First-principles data

According to r2SCAN meta-GGA, Li4Sr3Si2N6 [C2/m] has a m*_DOS,e of 1.34 mₑ, a lightest principal electron mass of 0.33 mₑ, an electron effective mass in the heaviest direction of 3.50 mₑ, a CB to CB+1 separation ΔE at the CBM k-point of 1.43 eV, a hole DOS mass of 2.29 mₑ and a lowest hole effective mass in any crystal direction of 0.58 mₑ. According to r2SCAN+U+rVV10, RbMnCl3 [Pm-3m] has a m*_DOS,e of 1.91 mₑ, a smallest vertical gap to the next band up among states near the conduction band edge of 0.16 eV, a lightest principal electron mass of 0.92 mₑ, an electron effective mass in the heaviest direction of 0.92 mₑ, a CB to CB+1 separation ΔE at the CBM k-point of 0.29 eV and a hole DOS mass of 12.73 mₑ. At the r2SCAN meta-GGA level, Cd2SiO4 [Fddd] shows a m*_DOS,e of 0.32 mₑ, a lightest principal electron mass of 0.29 mₑ, an electron effective mass in the heaviest direction of 0.35 mₑ, a CB to CB+1 separation ΔE at the CBM k-point of 3.69 eV, a hole DOS mass of 4.67 mₑ and a lowest hole effective mass in any crystal direction of 2.86 mₑ. According to r2SCAN meta-GGA, Tl4TiO4 [I41/a] has a m*_DOS,e of 1.01 mₑ, a lightest principal electron mass of 0.71 mₑ, an electron effective mass in the heaviest direction of 0.71 mₑ, a CB to CB+1 separation ΔE at the CBM k-point of 0.30 eV, a hole DOS mass of 6.66 mₑ and a lowest hole effective mass in any crystal direction of 0.93 mₑ.